Calculated properties

## SrV2SbO8 in C2/m
r²SCAN+U results
wavelength of the dip in R(λ): 440 nm
reflectivity at the dip: 6 %

## Ba3Ga4Ge2 in C2/m
DFT-r2SCAN results
wavelength of the dip in R(λ): 490 nm
reflectivity at the dip: 39 %

## BaSnP in P4/nmm
r²SCAN+rVV10 results
wavelength of the dip in R(λ): 480 nm
reflectivity at the dip: 26 %

## Ti2Pd2Cu2InGa in P-4m2
DFT-r2SCAN results
wavelength of the dip in R(λ): 520 nm
reflectivity at the dip: 38 %

## Sr2Ir2Cu in Immm
DFT-r2SCAN results
wavelength of the dip in R(λ): 600 nm
reflectivity at the dip: 43 %

## Y2Rh6B in Fm-3m
DFT-r2SCAN results
wavelength of the dip in R(λ): 610 nm
reflectivity at the dip: 38 %

## SnAs2 in Pa-3
r²SCAN+rVV10 results
wavelength of the dip in R(λ): 510 nm
reflectivity at the dip: 48 %

## CaAg2Zn3 in P6/mmm
DFT-r2SCAN results
wavelength of the dip in R(λ): 420 nm
reflectivity at the dip: 47 %

## Cu3SeS2 in Cmcm
DFT-r2SCAN results
wavelength of the dip in R(λ): 660 nm
reflectivity at the dip: 15 %

## Sc6Sn2C in Fm-3m
DFT-r2SCAN results
wavelength of the dip in R(λ): 700 nm
reflectivity at the dip: 37 %

## SrLa2Mn2O7 in I4/mmm
r²SCAN+U results
wavelength of the dip in R(λ): 550 nm
reflectivity at the dip: 7 %

## Nb2CuZn in P4/mmm
DFT-r2SCAN results
wavelength of the dip in R(λ): 610 nm
reflectivity at the dip: 50 %

## Sr3MgIn in Cmcm
DFT-r2SCAN results
wavelength of the dip in R(λ): 580 nm
reflectivity at the dip: 50 %

## Fe7Rh in Im-3m
DFT-r2SCAN results
wavelength of the dip in R(λ): 400 nm
reflectivity at the dip: 47 %

## SrCaY2Se4 in P2/m
r²SCAN+rVV10 results
wavelength of the dip in R(λ): 550 nm
reflectivity at the dip: 5 %

## Au2SnP2 in Cmcm
DFT-r2SCAN results
wavelength of the dip in R(λ): 650 nm
reflectivity at the dip: 47 %